Computed values

* NdFeSi3 (I4mm): DFT (PBEsol) lowest optical phonon at the zone centre (negative if imaginary) 137.2 cm⁻¹
* MgNi5 (Cmmm): r2SCAN meta-GGA lowest optical phonon at the zone centre (negative if imaginary) 168.2 cm⁻¹
* rock salt InN (Fm-3m), -0.8% biaxial strain in the (110) plane: SOGGA lowest optical phonon at the zone centre (negative if imaginary) 287.2 cm⁻¹
* Ru3RhSn8 (P422): HSE06 hybrid DFT lowest optical phonon at the zone centre (negative if imaginary) 55.97 cm⁻¹
* CoGe2 (Cmce), +1.5% biaxial strain in the (100) plane: DFT (PBEsol) lowest optical phonon at the zone centre (negative if imaginary) 109.5 cm⁻¹
* BCl (P42/nmc), at 2 GPa: PET-OMat-S+D3(BJ) (machine-learned potential) lowest optical phonon at the zone centre (negative if imaginary) 70.08 cm⁻¹
* Ca2Zn2OSe2F2 (I4/mmm): DFT (PBEsol) lowest optical phonon at the zone centre (negative if imaginary) -61.56 cm⁻¹, mean electronic relative permittivity 5.551, long-wavelength refractive index (mean over directions) 2.356
* CoBi2O6 (P-31m): r2SCAN meta-GGA lowest optical phonon at the zone centre (negative if imaginary) 27.06 cm⁻¹
* Be3Zn2Se5 (R3m): DFT (PBEsol) lowest optical phonon at the zone centre (negative if imaginary) 43.76 cm⁻¹, mean electronic relative permittivity 6.567, long-wavelength refractive index (mean over directions) 2.563, birefringence (extraordinary less ordinary index) 0.019
* ordered In0.4Ga0.6P0.6As0.4 (R3m): r2SCAN meta-GGA lowest optical phonon at the zone centre (negative if imaginary) 39.92 cm⁻¹
* Ba4AsBiO (I4mm): PET-OMAD-S (machine-learned potential) lowest optical phonon at the zone centre (negative if imaginary) 36.72 cm⁻¹
* W3Ni2 (C2/m): HSE06 hybrid DFT lowest optical phonon at the zone centre (negative if imaginary) 93.45 cm⁻¹